DFT results

a-SiO2 slab with 4.1 surface OH per nm², reaction O-H* + MoO2Cl2 → O-MoO2Cl* + HCl at a full inhibitor layer of butyl(dimethylamino)dimethylsilane (bound by SiMe2(nBu)(NMe2) + H* → SiC6H15* + C2H7N; 2.1 per nm²), 1.45 nm² cell by r²SCAN+rVV10 (remark: one patch of a glass that a learned potential made; the slab has a lower form) => r‡(H–Cl) for the reacting atoms 1.41 Å, r‡(Mo–O) for the reacting atoms 2.01 Å, r‡(O–H) for the reacting atoms 1.41 Å, r‡(Mo–Cl) for the reacting atoms 2.76 Å